Simulation summary

According to r²SCAN+U+rVV10, FeAl2Br8 (iron aluminum bromide) (C2/m, no. 12) has a nearest-neighbour bond length d(Al–Br) of 2.26 Å and a nearest-neighbour bond length d(Fe–Br) of 2.64 Å.
According to r²SCAN, ScNiGe (scandium nickel germanide) (Pnma, no. 62) has a nearest-neighbour bond length d(Ni–Ge) of 2.37 Å and a nearest-neighbour bond length d(Sc–Ni) of 2.78 Å.
At the r²SCAN level, Mg5Ga2As6 (magnesium gallium arsenide) (Pbam, no. 55) shows a nearest-neighbour bond length d(Ga–As) of 2.45 Å, a nearest-neighbour As–As distance of 2.49 Å and a nearest-neighbour bond length d(Mg–As) of 2.66 Å.
At the r²SCAN level, YAgCr2O8 (yttrium silver chromium oxide) (I-4m2, no. 119) shows a nearest-neighbour bond length d(Cr–O) of 1.64 Å, a nearest-neighbour bond length d(Y–O) of 2.31 Å and a nearest-neighbour bond length d(Ag–O) of 2.36 Å.
According to r²SCAN, Co2CuSi2 (cobalt copper silicide) (P4/mbm, no. 127) has a nearest-neighbour bond length d(Co–Si) of 2.30 Å and a nearest-neighbour bond length d(Cu–Si) of 2.50 Å.
At the r²SCAN level, CePN3 (Cmcm, no. 63) shows a nearest-neighbour bond length d(P–N) of 1.60 Å and a nearest-neighbour bond length d(Ce–N) of 2.30 Å.
At the r²SCAN+rVV10 level, C9H10O4 (P1, no. 1) shows a nearest-neighbour bond length d(H–O) of 0.98 Å, a nearest-neighbour bond length d(C–H) of 1.08 Å, a nearest-neighbour bond length d(C–O) of 1.23 Å and a nearest-neighbour C–C distance of 1.38 Å.
According to r²SCAN, Ce2UPu3N6 (cerium uranium plutonium nitride) (C2/m, no. 12) has a nearest-neighbour bond length d(U–N) of 2.32 Å, a nearest-neighbour bond length d(Pu–N) of 2.49 Å and a nearest-neighbour bond length d(Ce–N) of 2.51 Å.
According to r²SCAN, La4CrOS6 (Cm, no. 8) has a nearest-neighbour bond length d(La–O) of 2.36 Å, a nearest-neighbour bond length d(Cr–S) of 2.43 Å and a nearest-neighbour bond length d(La–S) of 2.82 Å.
At the r²SCAN level, intermetallic TiRhCuSn (F-43m, no. 216) shows a nearest-neighbour bond length d(Rh–Sn) of 2.71 Å, a nearest-neighbour bond length d(Ti–Cu) of 2.71 Å and a nearest-neighbour bond length d(Ti–Rh) of 2.71 Å.
At the r²SCAN level, Na2Ti2Bi2O (sodium titanium bismuth oxide) (I4/mmm, no. 139) shows a nearest-neighbour bond length d(Ti–O) of 2.10 Å, a nearest-neighbour bond length d(Ti–Bi) of 2.96 Å and a nearest-neighbour bond length d(Na–O) of 3.07 Å.
According to r²SCAN+rVV10, C9H11BrN2O3 (P-1, no. 2) has a nearest-neighbour bond length d(H–N) of 1.01 Å, a nearest-neighbour bond length d(H–O) of 1.01 Å, a nearest-neighbour bond length d(C–H) of 1.08 Å, a nearest-neighbour bond length d(C–O) of 1.22 Å, a nearest-neighbour bond length d(C–N) of 1.34 Å and a nearest-neighbour C–C distance of 1.38 Å.
At the r²SCAN level, HfOsAs (hafnium osmium arsenide) (P-62m, no. 189) shows a nearest-neighbour bond length d(Os–As) of 2.51 Å and a nearest-neighbour bond length d(Hf–As) of 2.75 Å.
At the r²SCAN+U+rVV10 level, NiSb2F8·6H2O (P21/c, no. 14) shows a nearest-neighbour bond length d(O–H) of 0.98 Å, a nearest-neighbour bond length d(H–F) of 1.64 Å, a nearest-neighbour bond length d(Sb–F) of 1.94 Å and a nearest-neighbour bond length d(Ni–O) of 2.05 Å.
At the r²SCAN+U level, CeCrSbO6 (P-31c) shows a nearest-neighbour bond length d(Cr–O) of 1.99 Å, a nearest-neighbour bond length d(Sb–O) of 1.99 Å and a nearest-neighbour bond length d(Ce–O) of 2.29 Å.
According to r²SCAN+rVV10, AmTe (americium telluride) (Fm-3m, no. 225) has a nearest-neighbour bond length d(Am–Te) of 3.21 Å.